* Fr$_{5}$RbH$_{2}$Cl$_{4}$ (#156), distant dopant pair: r2SCAN computed widest gap near the Fermi level 3.072 eV, computed gap between filled and empty levels 3.072 eV
* wolframite-type ZnWO$_{4}$, $\mathrm{Sn_{W}}$, site fraction 1/4: HSEsol computed widest gap near the Fermi level 2.433 eV, computed gap between filled and empty levels 1.874 eV, net spin moment of the cell 2 μB, largest spin moment on one atom 0.734 μB